We ran transition-state theory on HSE06-D3(BJ)//r²SCAN+rVV10 on the reaction [C2H3O2]* + CoCp2 → C5H5* + [C2H3O2]Co(C5H5) (CoCp2 = bis(cyclopentadienyl)cobalt) at a full inhibitor layer of acetic acid (bound by AcOH + OH* → C2H3O2* + H2O; 3.4 per nm²) on amorphous SiO2 with 4.1 OH per nm² (1.45 nm² cell, gas at 10 Pa) (remark: not checked against measurements; a higher saddle may lie on the way; from a constrained structure, not a true saddle; one patch of a glass that a learned potential made; the slab has a lower form; with estimated vibrations) and found that its log10(net TOF / s⁻¹) at 150 °C, without competing reactions is -15.3, its log10(net TOF / s⁻¹) at 250 °C, without competing reactions is -12.6 and its log10(net TOF / s⁻¹) at 350 °C, without competing reactions is -10.8.

When the reaction Ru(tmm)(CO)3 → C7H5O3Ru* + H* (by C-H scission; Ru(tmm)(CO)3 = tricarbonyl(trimethylenemethane)ruthenium) on bare Co(0001) (0.84 nm² cell, gas at 10 Pa) is calculated with transition-state theory on r²SCAN+rVV10 (remark: this method missed its lab check on sticking probabilities; assumes that the H is carried off; the adsorbed molecule has a nearly broken bond; with estimated vibrations), the log10(net TOF / s⁻¹) at 150 °C, without competing reactions is 4.2, the log10(net TOF / s⁻¹) at 250 °C, without competing reactions is 4.2, the log10(net TOF / s⁻¹) at 350 °C, without competing reactions is 4.1 and the log10(net TOF / s⁻¹) at 450 °C, without competing reactions is 4.1.

When the reaction Ru(tmm)(CO)3 → Ru(tmm)(CO)2* + CO* (Ru(tmm)(CO)3 = tricarbonyl(trimethylenemethane)ruthenium) at a full inhibitor layer of trichloro(propyl)silane (bound by Si(nPr)Cl3 → SiC3H7Cl2* + Cl*; 2.0 per nm²), less one molecule per cell, on clean Cu(111) (10 Pa gas pressure, 1.48 nm² cell) is calculated with transition-state theory on r²SCAN+rVV10 (remark: not checked against measurements; a higher saddle may lie on the way; the inhibitors move aside, over an unknown barrier; the product can fall back, so it assumes a further step that takes 1 s; with estimated vibrations), the log10(net TOF / s⁻¹) at 150 °C, without competing reactions is 2.0, the log10(net TOF / s⁻¹) at 250 °C, without competing reactions is 0.4 and the log10(net TOF / s⁻¹) at 350 °C, without competing reactions is -1.8.

When the reaction HfCp(NMe2)3 → Hf(C5H5)(NMe2)2* + NMe2* (HfCp(NMe2)3 = (cyclopentadienyl)tris(dimethylamido)hafnium) at a full inhibitor layer of acetic acid (bound by AcOH → C2H3O2* + ½ H2; 7.6 per nm²) on clean Ru(0001) (10 Pa gas pressure, 1.57 nm² cell) is calculated with transition-state theory on r²SCAN+rVV10 (remark: not checked against measurements; a structure isn't fully relaxed; a surface atom is drawn up, over an unknown barrier; from a constrained structure, not a true saddle; the final products' energy is unknown; with estimated vibrations), the log10(net TOF / s⁻¹) at 150 °C, without competing reactions is -85.5, the log10(net TOF / s⁻¹) at 250 °C, without competing reactions is -70.5 and the log10(net TOF / s⁻¹) at 350 °C, without competing reactions is -60.2.